Relaxed structures from a DFT study of Te on Sb's site at the Sb core of the 30° Shockley partial in AlSb (F-43m)

They can include metastable forms and reference structures, such as a clean host or a free molecule. Learned potentials proposed many of the starting structures, and made any amorphous part.

The defect in the dipole's cell (Al288Sb287Te), relaxed in r2SCAN:
576
Lattice="23.3494 -21.4254 1.0394 22.1577 21.4254 -0.9375 0 0 17.4789" pbc="T T T"
Sb 13.614 10.243 -0.402
Al 16.155 11.126 -0.264
Al 31.303 11.174 -0.326
Sb 18.726 6.677 -0.213
Sb 26.316 6.677 -0.179
Al 21.256 7.561 -0.178
Al 28.831 7.57 -0.237
Sb 21.234 10.238 -0.192
Sb 28.801 10.245 -0.24
Al 23.76 11.128 -0.186
Sb 16.185 13.809 -0.235
Al 18.723 14.694 -0.159
Al 26.294 14.702 -0.176
Al 18.788 4.001 -0.14
Al 26.389 4.003 -0.119
Sb 23.771 13.806 -0.146
Sb 18.793 17.372 -0.063
Sb 26.34 17.378 -0.091
Al 24.011 0.436 0.033
Al 21.332 18.278 -0.037
Al 16.427 0.444 0.058
Sb 13.919 -0.467 0.163
Al 14.1 -3.136 0.295
Al 29.273 -3.12 0.252
Sb 31.915 -7.565 0.419
Sb 34.466 -3.914 0.416
Al 11.638 -6.674 0.518
Al 34.447 -6.619 0.522
Sb 11.599 -3.993 0.562
Sb 9.136 -7.59 0.652
Al 6.705 -3.15 0.792
Al 37.025 -3.071 0.91
Sb 6.907 -0.473 0.954
Al 4.405 0.458 1.033
Sb 44.883 -0.465 1.172
Al 42.39 0.448 1.239
Sb 4.631 3.13 1.315
Sb 37.193 -0.411 1.375
Al 7.194 4 1.39
Sb 7.248 6.684 1.485
Al 37.579 4.079 1.617
Sb 37.624 6.74 1.658
Al 9.798 7.542 1.694
Sb 12.408 3.04 1.834
Sb 35.073 3.256 1.811
Al 32.589 7.629 1.805
Sb 32.57 10.289 1.831
Al 12.346 11.167 1.759
Sb 14.902 6.662 1.869
Sb 30.097 6.684 1.938
Sb 17.429 10.238 1.933
Al 14.939 3.975 1.957
Al 30.161 4.007 2.005
Sb 22.528 6.673 2.014
Al 17.438 7.557 1.958
Al 25.05 7.561 2.006
Sb 25.019 10.235 1.995
Al 19.962 11.125 1.989
Al 27.537 11.126 1.955
Sb 19.983 13.805 2.029
Sb 27.535 13.798 1.997
Al 22.512 14.699 2.046
Sb 32.743 -0.457 2.118
Sb 20.076 3.113 2.063
Sb 27.656 3.108 2.069
Al 22.598 3.998 2.078
Sb 22.572 17.378 2.139
Al 25.1 18.289 2.116
Sb 17.73 -0.454 2.241
Sb 25.307 -0.459 2.215
Al 20.234 0.442 2.213
Al 27.817 0.435 2.179
Al 12.589 0.389 2.347
Sb 20.401 -18.298 2.397
Al 22.923 -17.392 2.358
Sb 22.996 -14.716 2.443
Al 22.995 -6.689 2.446
Sb 22.933 -4.015 2.37
Al 17.866 -3.125 2.389
Al 25.454 -3.13 2.378
Al 17.976 -13.805 2.506
Al 25.525 -13.823 2.453
Sb 17.982 -11.135 2.532
Sb 25.551 -11.146 2.482
Al 28.085 -10.264 2.529
Al 20.499 -10.248 2.483
Sb 20.475 -7.576 2.462
Sb 28.077 -7.586 2.498
Al 15.421 -6.697 2.537
Sb 15.365 -4.027 2.478
Sb 30.567 -4.015 2.478
Al 33.092 -3.08 2.531
Al 30.61 -6.693 2.58
Al 35.054 0.717 2.624
Sb 33.169 -11.184 2.685
Al 12.932 -10.26 2.651
Sb 12.911 -7.594 2.668
Sb 35.718 -7.56 2.739
Al 10.392 -3.105 2.83
Al 7.889 -6.727 2.866
Al 38.266 -6.706 2.978
Sb 7.91 -4.068 2.953
Sb 38.325 -4.025 3.071
Al 40.887 -3.148 3.167
Sb 3.115 -0.452 3.202
Al 8.137 0.454 3.184
Al 0.613 0.455 3.278
Sb 41.146 -0.478 3.404
Al 38.649 0.397 3.514
Sb 10.481 -0.584 3.588
Sb 8.457 3.108 3.588
Sb 38.803 3.097 3.752
Al 11.047 3.904 3.94
Sb 11.068 6.612 3.913
Al 36.366 7.623 3.855
Al 33.871 4.182 4.005
Sb 33.83 6.821 3.997
Al 13.602 7.544 4.027
Sb 13.612 10.243 3.969
Al 31.31 11.137 4.042
Al 28.833 7.566 4.129
Sb 28.798 10.236 4.128
Al 16.15 11.131 4.106
Sb 16.175 13.817 4.138
Sb 16.265 3.098 4.171
Sb 31.428 3.107 4.176
Al 18.789 4 4.229
Al 26.387 3.996 4.247
Sb 18.726 6.675 4.156
Sb 26.319 6.671 4.187
Al 21.255 7.56 4.192
Sb 21.231 10.236 4.176
Al 23.757 11.126 4.183
Sb 23.765 13.803 4.223
Al 18.715 14.696 4.215
Al 26.286 14.699 4.194
Al 31.525 0.41 4.327
Sb 23.875 3.107 4.271
Sb 18.776 17.376 4.318
Sb 26.329 17.376 4.282
Al 21.314 18.281 4.335
Sb 21.529 -0.454 4.399
Sb 29.025 -0.462 4.408
Al 16.503 0.433 4.439
Al 24.035 0.435 4.387
Sb 24.171 -18.292 4.535
Al 26.711 -17.392 4.546
Al 21.659 -3.125 4.543
Sb 14.02 -0.477 4.507
Al 19.146 -17.4 4.596
Sb 26.787 -14.714 4.636
Al 21.736 -13.824 4.634
Sb 24.264 -7.581 4.64
Al 19.209 -6.69 4.646
Sb 19.149 -4.018 4.571
Sb 26.735 -4.025 4.585
Al 29.261 -3.126 4.628
Sb 19.218 -14.721 4.675
Al 29.33 -13.834 4.704
Sb 21.756 -11.146 4.665
Sb 29.364 -11.148 4.726
Al 16.721 -10.252 4.725
Al 24.281 -10.257 4.663
Sb 16.697 -7.585 4.709
Al 26.793 -6.7 4.669
Al 14.113 -3.148 4.678
Sb 14.209 -11.145 4.811
Al 31.904 -10.258 4.846
Sb 31.918 -7.562 4.789
Sb 34.483 -3.911 4.78
Al 11.674 -6.777 4.905
Al 34.452 -6.618 4.889
Sb 11.65 -4.131 4.928
Sb 9.146 -7.628 5.022
Al 6.685 -3.129 5.155
Al 35.11 0.717 5.238
Al 37.064 -3.104 5.259
Sb 6.802 -0.445 5.318
Al 4.331 0.469 5.427
Sb 44.836 -0.459 5.549
Al 42.333 0.447 5.636
Sb 37.423 -0.477 5.722
Sb 4.614 3.138 5.694
Al 7.178 4.015 5.763
Sb 7.24 6.695 5.865
Al 37.604 4.082 5.951
Sb 37.63 6.742 6.019
Sb 35.115 3.233 6.136
Al 9.794 7.544 6.062
Al 12.344 11.168 6.128
Sb 12.392 3.017 6.186
Sb 14.896 6.647 6.234
Al 32.582 7.626 6.212
Sb 32.571 10.281 6.219
Al 14.933 3.956 6.316
Al 30.15 4.006 6.343
Sb 30.09 6.681 6.309
Al 17.432 7.548 6.325
Sb 17.424 10.231 6.299
Al 27.533 11.112 6.324
Sb 20.087 3.113 6.429
Sb 27.647 3.106 6.439
Al 22.606 3.999 6.447
Sb 22.531 6.672 6.382
Al 25.051 7.556 6.372
Sb 25.014 10.229 6.364
Al 19.958 11.118 6.358
Sb 19.979 13.797 6.395
Sb 27.522 13.782 6.364
Al 22.506 14.693 6.414
Sb 32.958 -0.396 6.475
Sb 22.558 17.37 6.505
Al 25.079 18.283 6.48
Sb 17.807 -0.463 6.607
Sb 25.276 -0.464 6.601
Al 20.291 0.445 6.582
Al 27.775 0.432 6.578
Al 22.91 -17.39 6.729
Sb 22.93 -4.018 6.743
Al 12.651 0.368 6.663
Sb 20.386 -18.298 6.77
Sb 22.991 -14.714 6.813
Al 25.521 -13.819 6.822
Sb 20.474 -7.577 6.834
Al 22.993 -6.691 6.818
Sb 15.4 -4.05 6.839
Sb 30.591 -3.992 6.844
Al 17.895 -3.135 6.758
Al 25.449 -3.134 6.75
Al 17.981 -13.804 6.872
Sb 17.982 -11.135 6.903
Sb 25.551 -11.141 6.852
Al 28.087 -10.257 6.902
Al 20.499 -10.249 6.854
Sb 28.085 -7.575 6.869
Al 15.442 -6.719 6.907
Al 30.621 -6.676 6.948
Al 33.123 -3.046 6.889
Al 12.952 -10.325 7.027
Sb 12.957 -7.68 7.037
Sb 33.168 -11.184 7.056
Sb 35.712 -7.558 7.112
Al 7.876 -6.758 7.22
Al 10.401 -3.306 7.16
Sb 7.873 -4.1 7.308
Al 38.258 -6.702 7.359
Sb 38.306 -4.018 7.468
Al 40.863 -3.136 7.548
Sb 3.057 -0.457 7.576
Al 0.581 0.462 7.643
Al 7.985 0.466 7.555
Sb 10.369 -0.681 7.719
Sb 41.054 -0.457 7.816
Al 38.548 0.475 7.967
Sb 8.46 3.098 7.954
Sb 38.781 3.151 8.138
Al 36.373 7.592 8.234
Al 11.061 3.899 8.302
Sb 11.067 6.607 8.278
Sb 13.611 10.24 8.336
Al 33.868 4.053 8.352
Sb 33.856 6.722 8.359
Al 13.603 7.542 8.39
Al 31.299 11.144 8.412
Sb 16.276 3.103 8.531
Sb 31.391 3.13 8.537
Sb 18.729 6.678 8.523
Al 28.828 7.556 8.503
Sb 21.23 10.236 8.546
Sb 28.795 10.228 8.498
Al 16.152 11.123 8.474
Sb 16.18 13.807 8.504
Al 31.604 0.468 8.618
Sb 23.877 3.106 8.645
Al 18.798 4.004 8.593
Al 26.39 3.998 8.621
Sb 26.313 6.67 8.56
Al 21.258 7.561 8.56
Al 23.756 11.123 8.553
Sb 23.759 13.799 8.592
Al 18.718 14.692 8.581
Al 26.279 14.692 8.56
Sb 26.308 17.367 8.645
Sb 29.096 -0.453 8.746
Sb 18.782 17.37 8.677
Al 21.316 18.278 8.704
Sb 14.094 -0.49 8.803
Sb 21.525 -0.456 8.795
Al 16.556 0.442 8.768
Al 24.026 0.434 8.778
Sb 24.162 -18.287 8.905
Al 26.699 -17.38 8.918
Al 21.662 -3.128 8.92
Al 19.142 -17.392 8.973
Sb 19.213 -14.714 9.049
Sb 26.781 -14.705 9.009
Al 21.734 -13.82 9.007
Sb 21.756 -11.143 9.037
Al 24.281 -10.254 9.034
Sb 24.267 -7.577 9.011
Al 19.211 -6.696 9.023
Al 26.797 -6.694 9.039
Sb 19.154 -4.024 8.952
Sb 26.742 -4.017 8.954
Al 14.143 -3.166 9.021
Al 29.271 -3.121 8.992
Al 29.326 -13.832 9.083
Sb 29.361 -11.147 9.101
Al 16.719 -10.265 9.101
Sb 16.701 -7.595 9.089
Sb 14.211 -11.174 9.205
Al 31.902 -10.259 9.217
Sb 31.914 -7.562 9.16
Al 11.694 -6.868 9.239
Sb 11.713 -4.24 9.243
Sb 34.466 -3.912 9.155
Al 34.446 -6.617 9.262
Sb 9.14 -7.627 9.384
Al 6.659 -3.146 9.512
Al 37.025 -3.069 9.65
Sb 6.701 -0.457 9.694
Al 4.25 0.483 9.793
Sb 44.854 -0.465 9.919
Al 42.368 0.45 9.982
Sb 37.199 -0.409 10.115
Sb 4.607 3.141 10.061
Al 7.186 3.994 10.138
Sb 7.241 6.678 10.237
Al 37.58 4.079 10.364
Sb 37.623 6.739 10.414
Al 9.795 7.535 10.431
Sb 12.442 3.059 10.547
Al 32.588 7.619 10.547
Al 12.345 11.164 10.496
Sb 35.073 3.255 10.554
Sb 14.912 6.674 10.6
Sb 32.572 10.277 10.572
Sb 10.42 -0.68 10.704
Al 14.969 3.993 10.68
Al 30.161 4.003 10.746
Sb 30.095 6.678 10.68
Al 17.446 7.563 10.694
Al 25.05 7.558 10.745
Sb 17.43 10.242 10.672
Sb 25.017 10.232 10.734
Al 19.963 11.126 10.729
Al 27.536 11.118 10.691
Sb 27.529 13.789 10.727
Sb 20.081 3.114 10.8
Sb 27.654 3.106 10.811
Al 22.601 3.999 10.817
Sb 22.529 6.673 10.753
Sb 19.978 13.805 10.769
Al 22.507 14.696 10.786
Sb 32.744 -0.455 10.859
Al 12.814 0.423 10.938
Al 27.815 0.434 10.925
Sb 22.557 17.373 10.88
Al 25.08 18.282 10.852
Sb 17.766 -0.458 10.991
Sb 25.305 -0.459 10.967
Al 20.26 0.445 10.965
Sb 20.391 -18.297 11.138
Al 22.911 -17.386 11.101
Sb 22.934 -4.015 11.118
Al 17.891 -3.13 11.13
Al 25.455 -3.131 11.122
Sb 22.99 -14.712 11.185
Al 25.518 -13.818 11.196
Sb 25.548 -11.142 11.224
Al 20.498 -10.249 11.228
Sb 20.476 -7.576 11.211
Sb 28.075 -7.583 11.241
Al 22.996 -6.69 11.191
Sb 15.395 -4.042 11.211
Sb 30.567 -4.014 11.219
Al 17.976 -13.806 11.251
Sb 17.981 -11.136 11.281
Al 28.083 -10.261 11.274
Al 15.435 -6.714 11.278
Al 30.609 -6.691 11.32
Al 33.092 -3.08 11.272
Sb 33.168 -11.189 11.425
Al 12.948 -10.312 11.409
Sb 12.945 -7.66 11.429
Al 10.415 -3.28 11.358
Al 35.057 0.717 11.364
Sb 35.716 -7.561 11.478
Al 7.883 -6.745 11.584
Al 38.264 -6.707 11.719
Sb 7.893 -4.083 11.654
Sb 38.323 -4.026 11.812
Al 8.164 0.421 11.783
Al 40.884 -3.149 11.911
Sb 3.044 -0.46 11.968
Al 0.562 0.46 12.037
Sb 41.144 -0.479 12.155
Al 38.648 0.394 12.261
Sb 8.509 3.06 12.307
Sb 38.802 3.094 12.498
Sb 11.077 6.607 12.647
Al 36.366 7.628 12.615
Al 11.086 3.9 12.667
Al 33.872 4.183 12.748
Sb 33.831 6.823 12.742
Sb 13.613 10.244 12.707
Al 13.61 7.547 12.761
Al 16.152 11.132 12.846
Al 31.312 11.143 12.778
Sb 16.267 3.111 12.905
Sb 31.429 3.108 12.919
Sb 18.729 6.678 12.894
Sb 26.32 6.673 12.928
Al 21.258 7.561 12.931
Al 28.834 7.57 12.869
Sb 21.234 10.238 12.916
Sb 28.8 10.241 12.866
Al 23.76 11.127 12.923
Sb 16.176 13.818 12.878
Al 26.291 14.698 12.926
Sb 23.873 3.108 13.014
Al 18.795 4.003 12.967
Al 26.386 3.998 12.989
Sb 23.769 13.804 12.96
Al 18.716 14.696 12.957
Sb 26.335 17.376 13.007
Al 16.475 0.445 13.144
Al 24.028 0.436 13.14
Al 31.526 0.411 13.069
Sb 18.778 17.375 13.061
Al 21.316 18.28 13.082
Sb 13.981 -0.477 13.199
Sb 21.518 -0.451 13.165
Sb 29.027 -0.461 13.151
Sb 24.16 -18.289 13.278
Al 19.142 -17.4 13.341
Al 26.701 -17.384 13.291
Sb 19.146 -4.014 13.327
Sb 26.736 -4.023 13.328
Al 21.657 -3.123 13.291
Sb 19.217 -14.722 13.419
Sb 26.782 -14.708 13.38
Al 21.734 -13.823 13.379
Sb 21.756 -11.146 13.409
Al 24.28 -10.256 13.407
Sb 24.265 -7.581 13.384
Al 19.207 -6.687 13.395
Al 26.793 -6.698 13.411
Al 14.125 -3.15 13.385
Al 29.261 -3.124 13.37
Al 29.329 -13.837 13.453
Sb 29.363 -11.151 13.47
Al 16.719 -10.247 13.475
Sb 16.694 -7.578 13.465
Sb 31.919 -7.564 13.528
Sb 34.482 -3.913 13.52
Sb 14.208 -11.138 13.591
Al 31.904 -10.261 13.586
Al 11.662 -6.75 13.597
Al 34.452 -6.62 13.629
Sb 11.643 -4.084 13.578
Sb 9.144 -7.618 13.749
Al 6.692 -3.135 13.869
Al 37.063 -3.106 14.001
Sb 6.857 -0.448 13.993
Al 35.111 0.716 13.98
Al 4.364 0.467 14.119
Sb 44.831 -0.462 14.319
Al 42.329 0.445 14.392
Sb 4.632 3.132 14.42
Sb 37.422 -0.48 14.467
Al 7.21 3.974 14.489
Sb 7.253 6.664 14.596
Al 37.604 4.081 14.696
Sb 37.632 6.741 14.77
Al 9.8 7.535 14.798
Sb 12.419 3.055 14.937
Sb 35.115 3.233 14.877
Al 12.345 11.165 14.868
Sb 14.905 6.667 14.974
Sb 30.092 6.691 15.05
Al 32.583 7.642 14.953
Sb 17.431 10.238 15.039
Sb 32.568 10.301 14.961
Al 14.957 3.984 15.059
Al 30.152 4.014 15.083
Sb 22.531 6.674 15.123
Al 17.442 7.558 15.064
Al 25.052 7.561 15.113
Sb 25.021 10.236 15.103
Al 19.965 11.124 15.098
Al 27.54 11.127 15.062
Sb 19.988 13.802 15.135
Sb 27.535 13.8 15.099
Te 10.345 -0.637 15.246
Sb 32.96 -0.396 15.215
Sb 20.078 3.115 15.173
Sb 27.648 3.11 15.179
Al 22.6 3.998 15.189
Al 22.517 14.698 15.154
Sb 22.581 17.375 15.244
Al 25.11 18.286 15.218
Sb 25.277 -0.462 15.345
Al 20.228 0.444 15.33
Al 27.776 0.437 15.319
Sb 17.715 -0.447 15.364
Al 12.761 0.427 15.39
Sb 20.386 -18.3 15.513
Al 22.91 -17.391 15.474
Sb 22.929 -4.017 15.488
Al 17.868 -3.119 15.501
Al 25.448 -3.132 15.492
Sb 22.991 -14.715 15.556
Al 17.981 -13.801 15.616
Al 25.52 -13.819 15.567
Sb 17.983 -11.132 15.648
Sb 25.553 -11.142 15.593
Al 28.088 -10.256 15.641
Al 20.499 -10.247 15.597
Sb 20.474 -7.575 15.579
Sb 28.087 -7.575 15.608
Al 15.418 -6.693 15.65
Al 22.993 -6.69 15.561
Sb 15.365 -4.02 15.587
Sb 30.593 -3.993 15.583
Al 33.124 -3.046 15.629
Al 30.622 -6.677 15.687
Sb 33.17 -11.19 15.793
Al 12.929 -10.247 15.779
Sb 12.904 -7.575 15.798
Al 10.404 -3.236 15.801
Sb 35.713 -7.56 15.851
Al 7.89 -6.734 15.954
Sb 7.892 -4.066 16.03
Al 38.259 -6.703 16.1
Sb 38.307 -4.02 16.209
Al 8.111 0.448 16.239
Al 40.865 -3.138 16.291
Sb 3.139 -0.457 16.311
Al 0.639 0.455 16.385
Sb 41.052 -0.46 16.566
Al 38.546 0.472 16.711
Sb 8.503 3.081 16.69
Sb 38.785 3.146 16.878
Sb 11.072 6.615 17.02
Al 36.365 7.616 16.969
Al 11.084 3.912 17.066
Al 33.868 4.059 17.09
Sb 33.855 6.73 17.097
Al 13.608 7.546 17.136
Sb 16.259 3.111 17.283
Sb 31.392 3.134 17.275
Al 31.607 0.471 17.356
Sb 23.875 3.109 17.385
Sb 21.504 -0.453 17.524
Sb 29.1 -0.452 17.483
Sb 24.179 -18.292 17.64
Al 19.144 -17.394 17.714
Al 26.718 -17.392 17.653
Sb 26.79 -14.715 17.745
Al 21.736 -13.821 17.748
Sb 24.27 -7.578 17.75
Sb 19.136 -4.015 17.689
Sb 26.745 -4.017 17.693
Al 21.648 -3.125 17.657
Sb 19.217 -14.716 17.788
Al 29.334 -13.839 17.81
Sb 29.365 -11.153 17.833
Sb 21.759 -11.145 17.776
Al 16.713 -10.251 17.839
Al 24.283 -10.254 17.774
Sb 16.686 -7.58 17.826
Al 19.2 -6.688 17.759
Al 26.799 -6.693 17.777
Sb 14.198 -11.142 17.937
Al 31.904 -10.261 17.953
